First-principles data

Crystal & Symmetry & System & Method & Result & expt. \\
\hline
Hf2ScSrN4 & C2/m & (31-1) slab & r2SCAN meta-GGA & workfunction 1.57 eV & - \\
MnCo3B2 & Fmm2 & - & r2SCAN meta-GGA & largest site-resolved magnetic moment 2.82 Bohr magnetons; magnetisation μ0M 1.45 T; magnitude of the spin polarisation of the Fermi-level density of states 21 %; energy of the lowest non-ferromagnetic order relative to the ferromagnetic state 72 meV per magnetic atom & - \\
W3Al2N6 & P6_3/mcm & (11-20) slab & r2SCAN meta-GGA & specific surface energy 2.88 J/m^2 & - \\
Sc7Y3O14 & Cm & (001) slab & GGA-PBEsol & specific surface energy 1.06 J/m^2 & - \\
CoFe2Ge & F-43m & - & r2SCAN meta-GGA & enthalpy of formation -0.09 eV per atom & - \\
YRbO2 & R-3m & - & r2SCAN meta-GGA & bulk modulus 88 GPa & - \\
SrCeGd11Cu3O24 & P1 & - & HSE06 hybrid DFT & enthalpy of formation -2.90 eV per atom & - \\
LiNi16IrO18 & P-31m & - & r²SCAN+U & average volume per atom 9.2 Å3/atom & - \\
Zr3Al3C5 & P63/mmc & - & r2SCAN meta-GGA & bulk modulus 206 GPa & bulk modulus 202 GPa (ceramic) \\
AcO & P3m1 & - & r²SCAN+rVV10 & average volume per atom 22.9 Å3/atom & - \\
V5Al2C3 & R-3m & (01-12) surface & r2SCAN meta-GGA & workfunction 4.28 eV & - \\
ZrHf2YN4 & R-3m & - & r2SCAN meta-GGA & crystal density 9.98 g cm⁻³; E_hull (compound itself excluded from the hull) 30 meV per atom; cohesive energy 7.16 eV per atom; DOS at EF 0.28 per eV per atom & - \\
ordered Y2Mg0.25Cd0.75Se4 & P-4m2 & - & HSE06 hybrid DFT & calculated electronic band gap 1.63 eV & - \\
Mn4Mg35GeO40 & C2/m & - & r²SCAN+U & crystal density 3.87 g cm⁻³; E_hull (compound itself excluded from the hull) 40 meV per atom & - \\
IrN6F & Pnma & - & r²SCAN+rVV10 & crystal density 3.77 g cm⁻³; E_hull (compound itself excluded from the hull) 108 meV per atom; cohesive energy 4.84 eV per atom & - \\
WTa2C3 & Pnma & (102) slab & r2SCAN meta-GGA & specific surface energy 2.91 J/m^2 & - \\